[r2SCAN+rVV10] Li4AuN (R-3m): net magnetization = 0.00 μB per atom
[r²SCAN] ZrCoP2 (P4/nmm) (remark: the magnetic order is undecided): net magnetization = 0.23 μB per atom
[r2SCAN+rVV10] Ta2O3(C2O4)2 (Cmmm): net magnetization = 0.00 μB per atom
[r²SCAN] Hf2PS (P-6m2): net magnetization = 0.17 μB per atom
[r²SCAN] MgAsH (Ama2): net magnetization = 0.00 μB per atom
[r2SCAN+rVV10] Cs2RbCuS2 (P42/mnm): net magnetization = 0.00 μB per atom
[r²SCAN] VSiB (I41/amd): net magnetization = 0.00 μB per atom
[r2SCAN+D4] MoO3 (P4/nmm): net magnetization = 0.00 μB per atom
[LDA] CsTa3Te3 (P21/m): net magnetization = 0.00 μB per atom
[r2SCAN+rVV10] YZn5 (P6/mmm): net magnetization = 0.00 μB per atom
[r2SCAN+rVV10] NaBaCuO3 (Cmcm): net magnetization = 0.00 μB per atom
[r²SCAN] La6CuZn (P4/mmm): net magnetization = 0.00 μB per atom
[r²SCAN] Mg3NbO4N (P1): net magnetization = 0.00 μB per atom
[r²SCAN] BaMgPt2 (I4/mcm): net magnetization = 0.00 μB per atom
[r²SCAN] PdPbSb (F-43m): net magnetization = 0.00 μB per atom
[r2SCAN+rVV10] BaNb6S8 (P-3): net magnetization = 0.01 μB per atom